Computed values

When V2MnIr9 (P4/mmm) is calculated with r²SCAN (remark: not the ground state), the mean density of states in a window of roughly ±0.4 eV centred on EF is 0.640 states/eV per atom, the degree of spin polarisation around EF is 22.30 %, the G_VRH is 206.9 GPa, the Young's modulus (Voigt–Reuss–Hill average) is 511.4 GPa, the elastic stiffness coefficient c11 is 524.2 GPa and the elastic stiffness coefficient c12 is 223.3 GPa. We ran DFT-LDA on hexagonal La5Ga3 (P6_3/mcm) and found that its mean density of states in a window of roughly ±0.4 eV centred on EF is 1.262 states/eV per atom.